Q: What does GGA-PBEsol give for ScMg2TaO6 in Pmm2 (remark: doubtful)?
A: The harmonic mean of the directional hole effective masses is 3.760 m₀.

Q: What does r2SCAN+D3(BJ) give for Al6Se5S in Cm, no. 8?
A: The harmonic mean of the directional hole effective masses is 0.523 m₀.

Q: What does r2SCAN+rVV10 give for PbSnSSe in Amm2 (-1% uniaxial strain along [100])?
A: The harmonic mean of the directional hole effective masses is 0.166 m₀, the energy relative to the unstrained structure is 0.505 meV atom⁻¹ and the stress along the uniaxial loading direction (positive for tension) is -0.597 GPa.

Task: estimate the GGA-PBE result for Ge2SSe in Pmn2_1, no. 31.
Answer: harmonic mean of the directional hole effective masses 0.306 m₀

Q: What does GGA-PBEsol give for GaP in R-3m, no. 166 (P = 8 GPa)?
A: The harmonic mean of the directional hole effective masses is 0.237 m₀.
Experimentally, GaP (sphalerite, F-43m) at ambient pressure has a hole mass of 0.67 m_e.

Q: What does GGA-PBE give for Al4ZnMgO8 in F-43m, no. 216 (remark: doubtful)?
A: The harmonic mean of the directional hole effective masses is 1.070 m₀.

Task: estimate the GGA-PBEsol result for Al2BN3 in P63mc (at 4 GPa).
Answer: harmonic mean of the directional hole effective masses 0.814 m₀

Task: estimate the GGA-PBE result for Li2InGaO4 in P-6m2.
Answer: harmonic mean of the directional hole effective masses 1.446 m₀